DFT results

When the reaction Ni(acac)2* → Ni(CH3C(O)CHC(CH2)O)(acac)* + H* on Ni/Si-terminated NiSi(111) precovered with 2.6 H per nm² (1.54 nm² cell, acac: acetylacetonate) is calculated with RPBE//rev-vdW-DF2 (remark: the reactant is unbound in this method, so this means little), the activation energy from the adsorbed reactant is 1.58 eV.